{"compound": "Zn4MgO5", "space_group": "P3m1, trigonal", "system": "Mg_i center, in the growth that favours it most", "method": "r2SCAN with HSE06 band edges", "remark": "further charges may be stable", "midgap formation energy [eV]": 1.14}
{"compound": "Ti0.762Ge0.238O2", "space_group": "P4_2/mnm, tetragonal", "system": "random substitutional alloy", "method": "HSE06 hybrid DFT", "calculated VBM–CBM gap [eV]": 3.40}
{"compound": "Al2Ag2TeS3", "space_group": "C2, monoclinic", "system": "Si_Al center, in the growth that favours it most", "method": "r2SCAN with HSE06 band edges", "remark": "further charges may be stable", "formation energy in the +1 charge state with the Fermi level at the valence band maximum [eV]": -0.76, "formation energy in the -1 charge state with the Fermi level at the valence band maximum [eV]": 3.53}
{"compound": "CoAsO4", "space_group": "C2/m", "method": "r2SCAN+U+rVV10", "monolayer electron affinity [eV]": 5.61, "geometric thickness of one layer (without vdW radii) [Å]": 1.97, "layer strain upon isolation from the bulk [%]": 0.0, "interlayer distance in the bulk crystal [Å]": 4.49, "min. interlayer contact length [Å]": 3.03}
{"compound": "SbO5As(011) slab", "space_group": "P2_12_12_1, orthorhombic", "system": "top layer O, then O, As and O", "method": "r2SCAN meta-GGA", "E_surf [J m-2]": 1.39}
{"compound": "Heusler Co2MnSi", "space_group": "Fm-3m", "measured": "ordered moment 0.75 μB (Heusler, for Co), ordered moment 3.6 μB (L21, for Mn)", "method": "r2SCAN meta-GGA", "Co magnetic moment [μB]": 1.08, "Mn magnetic moment [μB]": 3.08, "Si magnetic moment [μB]": -0.07}
{"compound": "β-silicon nitride", "system": "Mg_Si center", "method": "HSE06 hybrid DFT", "remark": "further charges may be stable", "zero-phonon line for electron capture in charge state -1 [eV]": 4.31, "relaxation energy for electron capture in charge state -1 [eV]": 0.89, "average phonon energy ⟨ħω⟩ for electron trapping at a defect of charge -1 [meV]": 92, "lower limit of the Huang-Rhys parameter for electron capture at q = -1": 9.7, "classical ΔEb for nonradiative electron capture at charge -1 [eV]": 3.28, "Eem (radiative e⁻ capture, initial charge -1) [eV]": 3.42}
{"compound": "InCuGeSe4", "space_group": "I-4, tetragonal", "system": "Sn_In center", "method": "r2SCAN+rVV10 with HSE06 band edges", "emission linewidth at 300 K for hole capture by the 0 charge state [eV]": 0.32}
{"compound": "chromium carbodiimide(01-12) slab", "space_group": "R-3c, rhombohedral", "system": "top layer N, then C", "method": "r2SCAN meta-GGA", "height of occupied surface states above the valence-band maximum (VBM) [eV]": 0.31, "unoccupied surface-state position below the conduction band edge [eV]": 0.40, "scalar surface stress ½ Tr f (positive if tensile) [N/m]": -0.2}
{"compound": "Cd4Te3Se(11-20) slab", "space_group": "R3m, rhombohedral", "system": "top layer Cd4Te3Se, then Cd4Te3Se, from the bulk band edges", "method": "r2SCAN+rVV10", "E_vac − E_VBM [eV]": 5.49}
{"compound": "gallium phosphide", "system": "Cd_Ga–V_Ga pair", "method": "HSE06 hybrid DFT", "remark": "Cd_Ga–v_Ga(0) can rearrange into a lower defect; the host may rearrange around Cd_Ga–v_Ga(0); Cd_Ga–v_Ga can rearrange into a lower defect; v_Ga can rearrange into a lower defect", "pairing energy (positive if bound) for Fermi level at the valence band maximum [eV]": 1.88, "pairing energy (positive if bound) for neutral defects [eV]": 1.88}
{"compound": "Al8Fe4Sc(110) slab", "space_group": "I4/mmm, tetragonal", "system": "top layer 2 Fe, then 2 Al and, on the other side, top layer 2 Al, then 2 Al and ScFe2", "method": "r2SCAN meta-GGA", "averaged surface energy E_surf [J m-2]": 2.05, "directionally averaged mean tensile surface stress f [N/m]": 1.0}
{"compound": "AgCu3Sc4(100) slab", "space_group": "P4/mmm, tetragonal", "system": "top layer 4 Sc, then Cu3Ag", "method": "r2SCAN meta-GGA", "electron work function [eV]": 3.41}
{"compound": "Cu2Cd0.667Mg0.333SiSe4", "space_group": "Pmn2_1, orthorhombic", "system": "random substitutional alloy", "method": "HSE06 hybrid DFT", "calculated VBM–CBM gap [eV]": 1.73}
{"compound": "lithium thiophosphate(110) slab", "space_group": "Pmn2_1, orthorhombic", "system": "top layer Li, then S, Li and S, from the bulk band edges", "method": "HSE06 hybrid DFT", "E_vac − E_VBM [eV]": 6.50}
{"compound": "copper(I) tetrabromoaluminate", "space_group": "P-42c, tetragonal", "system": "Ti_Al center", "method": "r2SCAN+rVV10 with HSE06 band edges", "ε(+1/0) − Ev [eV]": 1.31, "Ec − ε(+1/0) [eV]": 2.67, "ε(0/-1) − Ev [eV]": 2.96, "Ec − ε(0/-1) [eV]": 1.02}
{"compound": "Zr4PSe5", "space_group": "C2/m", "system": "(001) surface, ending in half a plane of Se over Se and Zr", "method": "r2SCAN meta-GGA", "electron work function [eV]": 5.28}
{"compound": "Cu2GeTeS2(010) slab", "space_group": "Imm2, orthorhombic", "system": "top layer Cu, then S", "method": "r2SCAN meta-GGA", "scalar surface stress ½ Tr f (positive if tensile) [N/m]": -1.0}
{"compound": "ZnCd3Te4", "space_group": "I-42m, tetragonal", "system": "Te_i center", "method": "r2SCAN+rVV10 with HSE06 band edges", "no. of unpaired electrons for defect charge +1": 1, "no. of unpaired electrons for defect charge 0": 0.00}
{"compound": "β-gallium oxide", "system": "V_Ga center, site 4i at 0.09 0 0.29", "method": "HSE06 hybrid DFT", "remark": "further charges may be stable", "ε(+3/+2) − Ev [eV]": 1.01, "Ec − ε(+3/+2) [eV]": 3.20, "ε(+2/+1) − Ev [eV]": 1.37, "Ec − ε(+2/+1) [eV]": 2.83, "ε(+1/0) − Ev [eV]": 1.70, "Ec − ε(+1/0) [eV]": 2.51}
{"compound": "In6Se7", "space_group": "P2_1/m, monoclinic", "system": "As_Se center, site 2e at 0.24 0.25 0.23", "method": "r2SCAN+rVV10 with HSE06 band edges", "ε(0/-1) − Ev [eV]": 0.00, "Ec − ε(0/-1) [eV]": 0.30}
{"compound": "Sm2SCl4(110) slab", "space_group": "C2/c, monoclinic", "system": "top layer Cl, then SmCl2, from the bulk band edges", "method": "r2SCAN meta-GGA", "remark": "4f levels left out", "E_vac − E_VBM [eV]": 6.66}
{"compound": "Sc2VO8As", "space_group": "I-4m2, tetragonal", "system": "arsenic–vanadium anti-site defect pair, charge: 0", "method": "r2SCAN meta-GGA", "energy cost of swapping two nearby atoms [eV]": -0.06}
{"compound": "AlLiK2H6", "space_group": "R-3m, rhombohedral", "system": "Al_Li center", "method": "HSE06 hybrid DFT", "remark": "further charges may be stable", "ε(+2/0) − Ev [eV]": 2.68, "Ec − ε(+2/0) [eV]": 1.01}